SrPbTi2O6 (space group Fm-3m); revTPSS (remark: doubtful); hole effective mass (harmonic mean over directions): 1.375 mₑ
β-GaN, (110) surface plane, slab thickness = 4.8 Å; PBE0@PBE; calculated electronic band gap: 3.1 eV; vs experimental value: bulk GaN (zincblende, F-43m): band gap 3.28 eV (0 K)
monoclinic LiAgSe (space group #4), (100) surface plane, slab thickness = 12.3 Å; vdW-DF-cx; ionization potential (IP): 5.0 eV
Al2PAs (space group R3m); GGA-PBE; heat of formation: -0.6 eV/atom